When CdHg5Te6 (P3m1) (-1.6% uniaxial strain along [0001]) is calculated with Stillinger-Weber (force field) (remark: without LO-TO splitting), the highest zone-center phonon is 199 cm-1.
We ran LDA on Ca4Co4BCSi2 (C2/m) and found that its calculated band gap is 0.0 eV.
When InAlAg2Sc2 (Pm, no. 6) is calculated with r2SCAN+SOC, the volume is 20 Å³/atom.
When AuBaO2 (P63/mmc, no. 194) (sheared by +1.12% between the [0001] and [11-20] axes) is calculated with MACE-MPA-0 (machine-learned potential), the energy relative to the unstrained cell is 0.070 meV/atom and the shear stress is 0.081 GPa.
When KPd2P2 (I4/mmm) is calculated with BEEF-vdW, the elastic constant C33 is 40.32 GPa, the elastic constant C44 is 12.08 GPa, the Poisson's ratio (Hill average) is 0.266, the longitudinal speed of sound in a polycrystal is 3.577 km/s, the transverse speed of sound in a polycrystal is 2.021 km/s and the elastic Debye temperature is 237.9 K.
We ran TASK on GaBaH5 (F-43m, no. 216) and found that its calculated smallest direct gap is 4.173 eV.
We ran r2SCAN on Sn2NaCsCl6 (R3, no. 146) and found that its electron effective mass is 1.10 m_e.
When D019 WCo3 (P63/mmc) (+3% biaxial strain in the (10-10) plane, other dimensions held) is calculated with r2SCAN, the mean distance to the nearest neighbour is 2.512 Å, the shortest distance from W to its first shell of neighbours is 2.543 Å and the longest distance from W to its first shell of neighbours is 2.602 Å.
We ran PBEsol on InAg2NaCl6 (R3, no. 146) (-3% equibiaxial strain in (0001)) and found that its static dielectric constant is 8.
When Cu3BaB2 (P6/mmm, no. 191) is calculated with r2SCAN+SOC, the formation energy is 0.3 eV/atom.
We ran PBEsol on Cs2LiInF6 (P-3m1) (+1.5% shear strain between [11-20] and [0001]) and found that its lowest optical phonon at the zone centre (negative if imaginary) is 39.59 cm⁻¹.
When In4AsSb3 (Pmm2, no. 25) is calculated with PET-OMat-S (machine-learned potential), the volume is 35 Å³/atom.
When KHI2 (R-3m, no. 166) is calculated with vdW-DF2 (remark: doubtful: it relaxed to a cell whose proportions differ from the given one's by over 8%), the hole mass (harmonic mean over directions) is 0.876 m_e, the elastic constant C11 is 8.87 GPa, the elastic constant C12 is 9.35 GPa, the elastic constant C13 is 11.71 GPa and the elastic constant C33 is 28.74 GPa.
When cadmium oxide (CdO) (F-43m, no. 216) (pressure: 6 GPa) is calculated with HSE06, the calculated band gap is 1.0 eV. In the lab, CdO (Fm-3m) shows an optical gap of 2.3 eV (undoped).
We ran HISS on RhCsF6 (R-3, no. 148) and found that its magnetic moment is 0.2 μB/atom.
We ran PET-OMAD-S (machine-learned potential) on Hg6BeTe7 (R3m, no. 160) and found that its volume is 33 Å³/atom.
When W2Zr2S7Se (P3m1) (on the lattice of W2Mo2S7Se) is calculated with HSE06+D3(BJ), the density of states within about 0.4 eV of the Fermi level is 0.245 states/eV per atom.
We ran QSGW on ZnMg3O4 (Pm-3m, no. 221) (uniaxial strain ∥ [111]: -3%) and found that its calculated band gap is 6.3 eV.
We ran r2SCAN+rVV10 on WF3 (C2/m) (+1.6% biaxial strain in the (001) plane) and found that its energy relative to the unstrained cell is 6.579 meV/atom and its mean in-plane stress, positive in tension is 5.490 GPa.
When Zr2Si2TeSe (P4mm) is calculated with r2SCAN, the volume is 21 Å³/atom.
We ran PET-MAD-S 1.6 (machine-learned potential) on ZnSiN2 (R-3m) (+0.8% uniaxial strain along [0001]) and found that its energy relative to the unstrained cell is 0.821 meV/atom and its uniaxial stress, positive in tension is 3.977 GPa.
When Cu2AgPd3 (P-3m1, no. 164) is calculated with EAM (force field), the bulk modulus is 155 GPa.
When HgCd4Se4Te (Imm2) (on the lattice of HgZn4Se4Te) is calculated with PET-OMAD-S (machine-learned potential) (remark: without LO-TO splitting), the highest zone-center phonon is 251 cm-1.
We ran HSE06 on Co2YB2 (Fddd, no. 70) (remark: doubtful: it includes the strain energy of another functional's geometry) and found that its formation energy is -0.3 eV/atom.